Simulation summary

Mg3ZrAu2(110) (space group Pmc2_1, no. 26), thickness t = 4.0 Å / r2SCAN (remark: doubtful) / DOS near EF (about ±0.2 eV): 0.808 states/eV per atom
ordered Ba0.5Sr0.5RuO3(100) (space group I-42m, no. 121), thickness t = 5.6 Å / r2SCAN / DOS near EF (about ±0.2 eV): 0.316 states/eV per atom / spin polarization ratio near the Fermi energy: -92.67 % / highest spin moment of any atom: 1.112 μ_B
ZnPbTi4N2 (space group P-6m2, no. 187), In substitutional on Ti (site 2 of 2), 1 out of 16 / PET-OMat-S (machine-learned potential) (remark: doubtful: it includes the strain energy of another functional's geometry) / substitution energy E_sub: 4.0 eV
Y2NiZn (space group Fm-3m, no. 225), Cu substitutional on Ni, doped with 25% copper / TPSS / DOS near EF (about ±0.4 eV): 0.787 states/eV per atom